Simulation summary

PBEsol ΔSCF on HSE06 geometries gives an O atom (bonded to 3 Si at 1.79 to 1.80 Å; 4.9 Å from the defect's centre; 4.7 Å into the amorphous SiO2 from the interface) at an O vacancy (charge +2; 2.0 Å into the amorphous SiO2 from the interface) in a stack of m-HfO2(001) on a-SiO2 (remark: atoms' shifts narrowly missed their lab check; one small model of the interface; atoms move off their sites; includes this model's interface dipole) an O 1s XPS chemical shift from the mean line inside the monoclinic HfO2 layer of the defect-free stack of 4.40 eV, an O 1s core-level shift in the initial-state approximation, referenced to the average over interior sites of defect-free m-HfO2 of 3.20 eV and a total minus initial-state O 1s binding-energy shift, both referenced to the average inside monoclinic HfO2 without the defect of 1.20 eV. r2SCAN+rVV10//rev-vdW-DF2 gives MoBr4 on Si-terminated tetragonal MoSi2(112) with 8.1 preadsorbed Cl atoms per nm² (periodic surface cell of 1.24 square nanometres) (remark: the same calculation in rev-vdW-DF2 missed its lab check on clean surfaces; the surface itself rearranges; it may split as it lands; the layer has a lower arrangement that the search missed; may include a further rebuilding of the surface; it binds differently on the clean surface) a shift in adsorption energy vs. the clean surface (positive if weaker) of 2.56 eV. HSE gives Tc on Ti's site in tetragonal SrTiO3 (I4/mcm) (charge +2, spin 1/2, about C1 symmetry, nucleus: O with 1 Tc at 1.87 Å, 1 Ti at 2.13 Å and 2 Sr at 2.73 to 2.75 Å, 1.87 Å from the atom with the most spin) (remark: some of the distortion may be the host's own; the sign means little, as η is near 1) an e²qQ/h for ¹⁷O of 2.95 MHz and an asymmetry parameter η of 0.93. HSE06 on r2SCAN geometries predicts that an O atom (bonded to 2 In and 2 Ga; 3.94 Å from the defect) at interstitial H (charge +1; as a hydroxyl; nearest metals Ga at 2.5 Å, In at 2.6 Å, Ga at 2.6 Å, Ga at 2.7 Å and In at 2.8 Å) in amorphous indium-gallium oxide (1:1 In:Ga) (remark: such values missed their lab check; a learned potential made the glass; includes a lasting rearrangement of the glass) has a NQCC C_Q for ¹⁷O of -3.34 MHz.